Simulation summary

We ran HSE06 on Zn<sub>5</sub>Sc<sub>6</sub>Si(010) (space group Cmmm, #65) (7.0-Å-thick slab) and found that its electron work function is 4.03 eV.
When Zn<sub>3</sub>Sc<sub>4</sub>Si(10-10) (space group R-3m, #166) (5.4-Å-thick slab) is calculated with HSE06, the electron work function is 3.39 eV.
We ran HSE06 on the (100) surface of Sc4FeCo3 (space group I4/mmm) (10.8 Å film) and found that its electron work function is 3.92 eV.
We ran HSE06 on Pd<sub>2</sub>Y<sub>7</sub>Se<sub>2</sub>(010) (space group Imm2, #44) (22.7-Å-thick slab) and found that its electron work function is 3.59 eV.